Calculated properties

According to a learned potential, quasi-harmonic to first order, on a structure that the potential relaxed and DFT didn't, Ni2GeSi [Pmn21] has a mean linear thermal expansivity at 300 K calculated with a machine-learned force field (MLFF) of 10.4 ppm/K, a Grüneisen γ (300 K, ML potential) of 1.66, a thermal pressure coefficient αK_T at 300 K (MLIP) of 4.91 MPa/K, an a-axis CTE at 300 K (MLIP) of -20.8 ppm/K, an αb (300 K, MLIP) of 28.2 ppm/K and a thermal expansion coefficient along the c axis at 300 K from a machine-learned potential of 23.8 ppm/K.
At the a learned potential, quasi-harmonic to first order, on a structure that the potential relaxed and DFT didn't level, Y8O10(O2)F2 [C2/m] shows a mean linear thermal expansivity at 300 K calculated with a machine-learned force field (MLFF) of 10.1 ppm/K, an average coefficient of linear thermal expansion between 300 and 1000 K from a machine-learned interatomic potential of 11.4 ppm/K, a Grüneisen γ (300 K, ML potential) of 1.76 and a thermal pressure coefficient αK_T at 300 K (MLIP) of 4.45 MPa/K.